Computed values

BaSrHfZrO6 (F-43m) was studied in an optimally tuned hybrid (PBE-based), where its tuned short-range Fock exchange fraction α equals 25.7 % and its spread of the Wannier function used for tuning equals 1.63 Å². Within an optimally tuned hybrid (PBE-based), Cu₂ZnSiSe₂S₂ (#5) is found to have a tuned short-range Fock exchange fraction α of 27.6 % and a spread of the Wannier function used for tuning of 0.66 Å². Within an optimally tuned hybrid (PBE-based), MgHgZn₂S₄ (#121) is found to have a tuned short-range Fock exchange fraction α of 29.5 % and a spread of the Wannier function used for tuning of 3.48 Å². ZnIn₂SnP₄ (#121) was studied in an optimally tuned hybrid (PBE-based), where its tuned short-range Fock exchange fraction α equals 22.0 % and its spread of the Wannier function used for tuning equals 3.44 Å². As₄Se₄ (#14) was studied in an optimally tuned hybrid (PBE-based), where its tuned short-range Fock exchange fraction α equals 29.2 % and its spread of the Wannier function used for tuning equals 2.48 Å². Within an optimally tuned hybrid (PBE-based), BaCu₂Te₂ (#62) is found to have a tuned short-range Fock exchange fraction α of 32.5 % and a spread of the Wannier function used for tuning of 3.47 Å². AgVOF4 (P21/c) was studied in an optimally tuned hybrid (PBE-based), where its tuned short-range Fock exchange fraction α equals 45.1 % and its spread of the Wannier function used for tuning equals 2.45 Å². MgBeSn₂As₄ (#82) was studied in an optimally tuned hybrid (PBE-based), where its tuned short-range Fock exchange fraction α equals 26.2 % and its spread of the Wannier function used for tuning equals 3.10 Å².